DFT results

MgCoMn3O8 (Cm) by r2SCAN+U => N$_V$ (300 K) 7.9e+19 cm^-3, energy offset ΔE to the next same-spin valence band 0.81 eV, separation of the valence-band edges of the two spin channels 0.24 eV